DFT results

SiGe (Imm2) was studied in GFN1-xTB (tight binding), where its volume equals 23.2 Å³/atom.

Within rigid-ion Morse (force field), ZnGeO₃ (R32) is found to have a volume of 9.6 Å³/atom.